{"compound": "Ba3HfTa4O15", "space_group": "P4/mbm", "system": "(100) surface, against: InP", "method": "band alignment (HSE06, as a correction to r²SCAN+rVV10)", "remark": "a learned potential puts a cut that couldn't be used 0.41 J/m² lower", "barrier for electrons from InP by HSE06 at the most stable face [eV]": 1.06, "barrier for holes from InP by HSE06 at the most stable face [eV]": 1.32, "limiting barrier from InP by HSE06 [eV]": 1.06}
{"compound": "NaNiIO6(11-22) slab", "space_group": "P312, No. 149", "method": "band alignment (HSE06, as a correction to r²SCAN+U+rVV10)", "barrier for electrons from InP by HSE06 at the most stable face [eV]": -1.29, "barrier for holes from InP by HSE06 at the most stable face [eV]": 3.05}